When orthorhombic CaSrTi₂O₆ in No. 25 ([100] axis strained uniaxially by +0.75%) is calculated with MACE-MPA-0 (machine-learned potential), the elastic strain energy is 0.432 meV per atom and the uniaxial tensile stress (negative in compression) is 1.525 GPa.

When orthorhombic SnSiO₄ in No. 65 (biaxial ε_∥ = +0.8%, (001) plane) is calculated with PBEsol, the elastic strain energy is 1.472 meV per atom and the mean in-plane stress σ_∥ (positive = tensile) is 3.193 GPa.

We ran RPBE on orthorhombic Ta₂O₅ in No. 65 (biaxial ε_∥ = +1%, (100) plane) and found that its elastic strain energy is 3.959 meV per atom and its mean in-plane stress σ_∥ (positive = tensile) is 4.309 GPa.

When trigonal Cd₂SSe in No. 156 ([0001] axis strained uniaxially by -1.5%) is calculated with PBEsol, the elastic strain energy is 1.217 meV per atom and the uniaxial tensile stress (negative in compression) is -0.915 GPa.

We ran r2SCAN on hexagonal RbPb₂PBr₂ in No. 187 ((0001) in-plane biaxial strain of +2%, no out-of-plane cell relaxation) and found that its elastic strain energy is 4.979 meV per atom and its mean in-plane stress σ_∥ (positive = tensile) is 1.217 GPa.

When orthorhombic GeSiO₄ in No. 65 (uniaxial [010] strain of +3%, laterally clamped) is calculated with LDA, the elastic strain energy is 11.69 meV per atom and the uniaxial tensile stress (negative in compression) is 14.90 GPa.

We ran PBEsol on hexagonal In₂GaAlO₆ in No. 187 ([0001] axis strained uniaxially by +0.8%) and found that its elastic strain energy is 0.419 meV per atom and its uniaxial tensile stress (negative in compression) is 1.702 GPa.

When trigonal MgZnSe₂ in No. 156 (biaxial ε_∥ = +0.8%, (0001) plane) is calculated with vdW-DF-cx, the elastic strain energy is 0.910 meV per atom and the mean in-plane stress σ_∥ (positive = tensile) is 0.710 GPa.

When SiGe in Imm2 (+1% biaxial strain in the (010) plane, other dimensions held) is calculated with Tersoff (force field), the elastic strain energy is 2.783 meV per atom and the mean in-plane stress σ_∥ (positive = tensile) is 2.050 GPa.

When InP (uniaxial [111] strain of +2%, laterally clamped) is calculated with Vashishta (force field), the elastic strain energy is 3.761 meV per atom and the uniaxial tensile stress (negative in compression) is 2.357 GPa.

When cubic AlN in No. 225 ((001) in-plane biaxial strain of -3%, no out-of-plane cell relaxation) is calculated with MEAM (force field), the elastic strain energy is 36.26 meV per atom and the mean in-plane stress σ_∥ (positive = tensile) is -24.93 GPa.

When ScCo4Si in P-6m2 (+1.2% biaxial strain in the (0001) plane) is calculated with PET-OMat-S (machine-learned potential), the elastic strain energy is 2.606 meV per atom and the mean in-plane stress σ_∥ (positive = tensile) is 2.657 GPa.

When RbLi4La in P6/mmm (-3% uniaxial strain along [0001], other dimensions held) is calculated with MACE-MPA-0 (machine-learned potential) (remark: doubtful: it relaxed to a cell whose proportions differ from the given one's by over 8%), the elastic strain energy is 1.369 meV per atom and the uniaxial tensile stress (negative in compression) is -0.389 GPa.

When a sheet of InTeI (+0.75% uniaxial strain along a shortest lattice vector) is calculated with SevenNet-l3i5+D3(BJ) (machine-learned potential), the elastic strain energy is 0.100 meV per atom and the uniaxial membrane stress (negative in compression) is 0.080 N/m.

When MnVSi2 in P21 (-1.2% uniaxial strain along [010]) is calculated with MACE-MPA-0 (machine-learned potential), the elastic strain energy is 1.408 meV per atom and the uniaxial tensile stress (negative in compression) is -3.017 GPa.

When rhombohedral Zn₂HfSnO₆ in No. 146 ([112̄0] axis strained uniaxially by +0.5%) is calculated with PBEsol, the elastic strain energy is 0.173 meV per atom and the uniaxial tensile stress (negative in compression) is 1.112 GPa.

We ran PET-OMat-S+D3(BJ) (machine-learned potential) on orthorhombic MnS in No. 36 ([100] axis strained uniaxially by -1.5%) (remark: doubtful) and found that its elastic strain energy is 0.572 meV per atom and its uniaxial tensile stress (negative in compression) is -0.577 GPa.

When cubic BaZrO₃ (biaxial ε_∥ = -2%, (111) plane) is calculated with PBE, the elastic strain energy is 11.56 meV per atom and the mean in-plane stress σ_∥ (positive = tensile) is -6.022 GPa.

We ran PET-OMat-S (machine-learned potential) on orthorhombic AlSb in No. 63 ([010] axis strained uniaxially by -1.5%) and found that its elastic strain energy is 0.859 meV per atom and its uniaxial tensile stress (negative in compression) is -0.801 GPa.

We ran CHGNet 0.3.0+D3(BJ) (machine-learned potential) on beta-NaFeO2-type ZnGeN₂ (biaxial ε_∥ = +2.4%, (001) plane) and found that its elastic strain energy is 10.30 meV per atom and its mean in-plane stress σ_∥ (positive = tensile) is 5.947 GPa.

When trigonal NiCo₅Pd₂ in No. 156 (biaxial ε_∥ = -3%, (0001) plane) is calculated with MACE-MPA-0 (machine-learned potential), the elastic strain energy is 29.81 meV per atom and the mean in-plane stress σ_∥ (positive = tensile) is -13.87 GPa.

We ran MACE-MPA-0 (machine-learned potential) on trigonal CaZnO₂ in No. 156 (biaxial ε_∥ = -3%, (112̄0) plane) and found that its elastic strain energy is 6.808 meV per atom and its mean in-plane stress σ_∥ (positive = tensile) is -2.132 GPa.

When trigonal BaCd₂CSe in No. 156 (biaxial ε_∥ = +1%, (0001) plane) is calculated with PET-MAD-S 1.6+D3(BJ) (machine-learned potential), the elastic strain energy is 1.394 meV per atom and the mean in-plane stress σ_∥ (positive = tensile) is 0.948 GPa.

We ran SevenNet-l3i5 (machine-learned potential) on tetragonal InAlPSb in No. 115 (uniaxial [100] strain of -3%, laterally clamped) and found that its elastic strain energy is 7.007 meV per atom and its uniaxial tensile stress (negative in compression) is -2.724 GPa.

When an isolated sheet of SnGeSe₂ (+1.5% equibiaxial in-plane strain) is calculated with r2SCAN+rVV10, the elastic strain energy is 2.780 meV per atom and the mean in-plane 2D stress (positive = tensile) is 1.355 N/m.

When rhombohedral Lu₄ScGaAl₂O₁₂ in No. 146 ([11̄00] axis strained uniaxially by +2.4%) is calculated with r2SCAN+rVV10, the elastic strain energy is 4.753 meV per atom and the uniaxial tensile stress (negative in compression) is 5.531 GPa.

When tetragonal Cu₃Ni in No. 139 ([100] axis strained uniaxially by +1%) is calculated with MEAM (force field), the elastic strain energy is 0.330 meV per atom and the uniaxial tensile stress (negative in compression) is 0.924 GPa.

When rhombohedral WNb₂Mo₃Co₇ in No. 160 (biaxial ε_∥ = +1.5%, (112̄0) plane) is calculated with r2SCAN (remark: doubtful), the elastic strain energy is 6.996 meV per atom and the mean in-plane stress σ_∥ (positive = tensile) is 5.377 GPa.

We ran PET-OMat-S (machine-learned potential) on rutile ZnF₂ ([001] axis strained uniaxially by +3%) and found that its elastic strain energy is 3.777 meV per atom and its uniaxial tensile stress (negative in compression) is 3.189 GPa.

When trigonal HgZnS₂ in No. 156 ([0001] axis strained uniaxially by -1.6%) is calculated with PW91, the elastic strain energy is 1.573 meV per atom and the uniaxial tensile stress (negative in compression) is -1.332 GPa.

We ran PET-OMat-S (machine-learned potential) on orthorhombic Au₂AgIn in No. 25 (applied [001]–[100] shear of +2.4%) and found that its elastic strain energy is 0.937 meV per atom and its τ is 0.651 GPa.

We ran CHGNet 0.3.0 (machine-learned potential) on GaAlN2 in P3m1 (+4.5% biaxial strain in the (0001) plane, other dimensions held) and found that its elastic strain energy is 54.34 meV per atom and its mean in-plane stress σ_∥ (positive = tensile) is 15.84 GPa.